Within LAK on r²SCAN geometries, the F-43m ZnTe host with phosphorus incorporated at 1.56% of the tellurium lattice positions (2.8×10²⁰ cm⁻³) (periodic dopant array, charge state q = 0, cell fixed to the undoped r2SCAN+rVV10 lattice, no SOC) (remark: not checked against measurements) is found to have a rigid-band EV − EF of the undoped host at the same hole density of 0.102 eV and a D(EF) for rigid bands of the pure host at matched hole density of 4.2e+21 per eV per cm³.
Within LAK on r²SCAN geometries, GaSb (F-43m) with Zn on 1.56% of the Ga sites (2.7×10²⁰ cm⁻³) (periodic array of neutral dopants, at the undoped r2SCAN+rVV10 lattice, no spin-orbit coupling) (remark: not checked against measurements) is found to have a rigid-band EV − EF of the undoped host at the same hole density of 0.164 eV and a D(EF) for rigid bands of the pure host at matched hole density of 2.6e+21 per eV per cm³.
the F-43m GaSb host with magnesium incorporated at 1.56% of the gallium lattice positions (2.7×10²⁰ cm⁻³) (periodic dopant array, charge state q = 0, cell fixed to the undoped r2SCAN+rVV10 lattice, no SOC) was studied in LAK on r²SCAN geometries (remark: not checked against measurements), where its rigid-band EV − EF of the undoped host at the same hole density equals 0.164 eV and its D(EF) for rigid bands of the pure host at matched hole density equals 2.6e+21 per eV per cm³.
Within TASK on r²SCAN geometries, C_P-doped InAlP₂ (P-4m2) at 1.56% site fraction, 3.4×10²⁰ C/cm³ (non-SOC calculation, ordered alloy host at its undoped r2SCAN lattice constants, periodic neutral impurity array) (remark: not checked against measurements) is found to have a height of the valence-band maximum (VBM) above the Fermi energy of 0.150 eV and an E_CBM − EF of 2.712 eV.
beryllium-doped InAlP₂ (P-4m2) containing 3.4×10²⁰ cm⁻³ of substitutional Be_In (3.12% of that sublattice) (non-SOC calculation, ordered alloy host at its undoped r2SCAN lattice constants, periodic neutral impurity array) was studied in r2SCAN (remark: not checked against measurements), where its height of the valence-band maximum (VBM) above the Fermi energy equals 0.145 eV and its E_CBM − EF equals 2.069 eV.
thallium-doped Si₃Ge (P-4m2) containing 3.8×10²⁰ cm⁻³ of substitutional Tl_Ge (3.12% of that sublattice) (non-SOC calculation, ordered alloy host at its undoped r2SCAN lattice constants, periodic neutral impurity array) was studied in r2SCAN (remark: not checked against measurements), where its rigid-band EV − EF of the undoped host at the same hole density equals 0.187 eV and its D(EF) for rigid bands of the pure host at matched hole density equals 3.4e+21 per eV per cm³.
Within HSE06 on r²SCAN geometries, ZnSe (F-43m) at 6.25% N occupancy of the Se site (1.4×10²¹ N atoms per cm³) (periodic charge-neutral doping, pristine r2SCAN lattice constants, SOC not included) (remark: not checked against measurements) is found to have a height of the valence-band maximum (VBM) above the Fermi energy of 0.219 eV and an E_CBM − EF of 2.324 eV.
cadmium-doped InAlP₂ (P-4m2) containing 3.4×10²⁰ cm⁻³ of substitutional Cd_Al (3.12% of that sublattice) (non-SOC calculation, ordered alloy host at its undoped r2SCAN lattice constants, periodic neutral impurity array) was studied in r2SCAN (remark: not checked against measurements), where its Fermi energy below the valence band edge for jellium doping of the pure host to the same hole density equals 0.151 eV.
Within r2SCAN, SiGe (F-43m) at 6.25% Be occupancy of the Ge site (1.5×10²¹ Be atoms per cm³) (non-SOC calculation, ordered alloy host at its undoped r2SCAN lattice constants, periodic neutral impurity array) (remark: not checked against measurements) is found to have a Fermi energy below the valence band edge for jellium doping of the pure host to the same hole density of 0.668 eV.
InAlP₂:Mg (P-4m2, 12.5% of In sites, [Mg] = 1.4×10²¹ cm⁻³) (non-SOC calculation, ordered alloy host at its undoped r2SCAN lattice constants, periodic neutral impurity array) was studied in r2SCAN (remark: not checked against measurements), where its Fermi energy below the valence band edge for jellium doping of the pure host to the same hole density equals 0.294 eV.
GaAlAs2 (P-4m2) with Cd on 3.12% of the Ga sites (3.4×10²⁰ cm⁻³) (ordered alloy, periodic array of neutral dopants, at the undoped r2SCAN lattice, no spin-orbit coupling) was studied in LAK on r²SCAN geometries (remark: not checked against measurements), where its height of the valence-band maximum (VBM) above the Fermi energy equals 0.109 eV and its E_CBM − EF equals 1.867 eV.
Within r2SCAN, the F-43m ZnTe host with sodium incorporated at 1.56% of the zinc lattice positions (2.8×10²⁰ cm⁻³) (periodic dopant array, charge state q = 0, cell fixed to the undoped r2SCAN+rVV10 lattice, no SOC) (remark: not checked against measurements) is found to have a Fermi energy below the valence band edge for jellium doping of the pure host to the same hole density of 0.102 eV.
the F-43m GaSb host with magnesium incorporated at 3.12% of the gallium lattice positions (5.5×10²⁰ cm⁻³) (periodic dopant array, charge state q = 0, cell fixed to the undoped r2SCAN+rVV10 lattice, no SOC) was studied in LAK on r²SCAN geometries (remark: not checked against measurements), where its Fermi energy below the valence band edge for jellium doping of the pure host to the same hole density equals 0.254 eV.
Within r2SCAN, magnesium-doped InAlP₂ (P-4m2) containing 3.4×10²⁰ cm⁻³ of substitutional Mg_In (3.12% of that sublattice) (non-SOC calculation, ordered alloy host at its undoped r2SCAN lattice constants, periodic neutral impurity array) (remark: not checked against measurements) is found to have a Fermi energy below the valence band edge for jellium doping of the pure host to the same hole density of 0.151 eV.
Within LAK on r²SCAN geometries, InP (F-43m) at 6.25% Hg occupancy of the In site (1.2×10²¹ Hg atoms per cm³) (periodic dopant array, charge state q = 0, cell fixed to the undoped r2SCAN+rVV10 lattice, no SOC) (remark: not checked against measurements) is found to have a height of the valence-band maximum (VBM) above the Fermi energy of 0.220 eV and an E_CBM − EF of 1.666 eV.
BAs (F-43m) with C on 3.12% of the As sites (1.1×10²¹ cm⁻³) (periodic array of neutral dopants, at the undoped r2SCAN lattice, no spin-orbit coupling) was studied in TASK on r²SCAN geometries (remark: not checked against measurements), where its height of the valence-band maximum (VBM) above the Fermi energy equals 0.424 eV and its E_CBM − EF equals 2.002 eV.
Within LAK on r²SCAN geometries, c-Ge (Fd-3m) at a substitutional Zn doping level of 6.8×10²⁰ cm⁻³ (atomic fraction 1.56%) (periodic neutral impurities, r2SCAN lattice of the undoped host, spin-orbit coupling neglected, conduction band minimum taken at the L point) (remark: not checked against measurements) is found to have a Fermi energy below the valence band edge for jellium doping of the pure host to the same hole density of 0.483 eV.
Within TASK on r²SCAN geometries, 3C-SiC (F-43m) containing 3.0×10²¹ cm⁻³ of substitutional Be_Si (6.25% of the Si sublattice) (regular array of uncharged dopant atoms, r2SCAN-optimized cell of the undoped host, site point group -43m, spin-orbit effects omitted) (remark: not checked against measurements; another form is close in energy, and other methods may prefer it; the band is ill-defined at some k-points; the Fermi level is uncertain) is found to have a height of the valence-band maximum (VBM) above the Fermi energy of 0.443 eV and an E_CBM − EF of 2.409 eV.
Within r2SCAN, cubic BN (F-43m) containing 5.3×10²¹ cm⁻³ substitutional Be on B sites (6.25% site fraction) (periodic charge-neutral doping, pristine r2SCAN lattice constants, SOC not included) (remark: not checked against measurements) is found to have a Fermi energy below the valence band edge for jellium doping of the pure host to the same hole density of 0.501 eV.
AlAs (F-43m) with Zn on 3.12% of the Al sites (6.8×10²⁰ cm⁻³) (periodic array of neutral dopants, at the undoped r2SCAN lattice, no spin-orbit coupling) was studied in r2SCAN (remark: not checked against measurements), where its Fermi energy below the valence band edge for jellium doping of the pure host to the same hole density equals 0.143 eV.
the F-43m InSb host with silicon incorporated at 6.25% of the antimony lattice positions (9.0×10²⁰ cm⁻³) (periodic dopant array, charge state q = 0, cell fixed to the undoped r2SCAN+rVV10 lattice, no SOC) was studied in LAK on r²SCAN geometries (remark: not checked against measurements), where its rigid-band EV − EF of the undoped host at the same hole density equals 0.305 eV and its D(EF) for rigid bands of the pure host at matched hole density equals 4.9e+21 per eV per cm³.
the F-43m ZnSe host with nitrogen incorporated at 3.12% of the selenium lattice positions (6.9×10²⁰ cm⁻³) (periodic charge-neutral doping, pristine r2SCAN lattice constants, SOC not included) was studied in TASK on r²SCAN geometries (remark: not checked against measurements), where its Fermi energy below the valence band edge for jellium doping of the pure host to the same hole density equals 0.145 eV.
Within HSE06 on r²SCAN geometries, GaP (F-43m) with Ge on 6.25% of the P sites (1.5×10²¹ cm⁻³) (periodic array of neutral dopants, at the undoped r2SCAN lattice, no spin-orbit coupling) (remark: not checked against measurements) is found to have a rigid-band EV − EF of the undoped host at the same hole density of 0.341 eV and a D(EF) for rigid bands of the pure host at matched hole density of 7.1e+21 per eV per cm³.
Within TASK on r²SCAN geometries, beryllium-doped Si₃Ge (P-4m2) containing 7.5×10²⁰ cm⁻³ of substitutional Be_Ge (6.25% of that sublattice) (non-SOC calculation, ordered alloy host at its undoped r2SCAN lattice constants, periodic neutral impurity array) (remark: not checked against measurements) is found to have a Fermi energy below the valence band edge for jellium doping of the pure host to the same hole density of 0.477 eV.